DFT results

With rev-vdW-DF2, we obtain for the transition state of H penetration into the stepped Ru(10-15) surface (most weakly bound H adatom at a coverage of 9.9 atoms/nm² (10 per cell), the rest remaining adsorbed, between its most stable surface site and its most stable subsurface site within 2.15 Å of the surface) a vertical offset of H above the highest atoms of the clean substrate of -1.77 angstrom, a closest hydrogen–ruthenium contact distance of 1.68 angstrom, a distance d_H–H to the nearest neighbouring H of the overlayer of 2.89 angstrom and a Bader effective charge of H of -0.19 e.